Computed values

HfO4Zr (space group Pc, monoclinic), (La_Hf + W_Hf) complex, polar orthorhombic phase, Hf and Zr in alternate (001) planes, charge -2, spin 3/2, about C1 symmetry, nucleus: W with 6 O at 2.07 to 2.19 Å, part of the defect and with the most spin; PBEsol on HSE06 geometries (remark: transition-metal guests' couplings missed their lab check; the orbital term is left out, and may be large; the isotropic part lacks core polarization); anisotropic ¹⁸³W hyperfine coupling constant b (A∥ = a + 2b): -2.96 MHz
monoclinic HfO2 (space group P21/c), Si on Hf's site next to W on Hf's site, charge 0, spin 1, about C1 symmetry, nucleus: W with 7 O at 2.03 to 2.36 Å, part of the defect and with the most spin; r2SCAN on HSE06 geometries (remark: transition-metal guests' couplings missed their lab check; the orbital term is left out, and may be large; the isotropic part lacks core polarization; in a test radical the isotropic part was over 25% off the all-electron value); anisotropic ¹⁸³W hyperfine coupling constant b (A∥ = a + 2b): 11.1 MHz
beta-CSi, W_Si defect, 3C polytype, charge 0, spin 1, about Td symmetry, nucleus: W with 4 C at 2.03 Å, part of the defect and with the most spin; r2SCAN on HSE06 geometries (remark: transition-metal guests' couplings missed their lab check; the orbital term is left out, and may be large; the isotropic part lacks core polarization; in a test radical the isotropic part was over 25% off the all-electron value); anisotropic ¹⁸³W hyperfine coupling constant b (A∥ = a + 2b): 0.00 MHz
wurtzite GaN (space group P6_3mc, hexagonal), W_i defect, charge +2, spin 1, about Cs symmetry, nucleus: W with 4 N at 1.96 to 2.54 Å and 1 Ga at 2.38 Å, part of the defect and with the most spin; PBEsol on HSE06 geometries (remark: transition-metal guests' couplings missed their lab check; the orbital term is left out, and may be large; the isotropic part lacks core polarization); anisotropic ¹⁸³W hyperfine coupling constant b (A∥ = a + 2b): 14.5 MHz